First-principles data

Au diffusion along the Σ5(310)[001] STGB in fcc Cu by DFT (PBEsol) (remark: the same calculation in r2SCAN missed its lab check) => energy penalty for substitutional occupancy by Au relative to its most stable state there 0.00 eV, energy of substitutional Au paired with an Cu-site vacancy, relative to the lowest-energy Au state there 0.69 eV, energy difference between the Au interstitial or interstitialcy and the most stable state of Au there 0.28 eV